Computed values

[hybrid DFT (HSE06)] elpasolite Cs2NaUCl6: computed widest band gap in the vicinity of the Fermi level = 3.663 eV, computed occupied-unoccupied gap = 2.837 eV, highest spin magnetic moment among all atomic sites = 2.919 Bohr magnetons
[r²SCAN+D3(BJ)] ScPtAu (I4mm, tetragonal), Ti_{Sc} center, 11.1% Ti: density of states N(E) averaged over approximately EF ± 0.4 eV = 0.430 states/eV per atom